Within r²SCAN+D3(BJ), Ti2SSe3 (Pm) is found to have a lowest optical phonon at the zone centre (negative if imaginary) of -44.58 cm⁻¹.
ZnHfSiO₅ (C2/c) was studied in PBEsol, where its lowest optical phonon at the zone centre (negative if imaginary) equals -116.8 cm⁻¹, its mean electronic relative permittivity equals 3.587 and its long-wavelength refractive index (mean over directions) equals 1.894.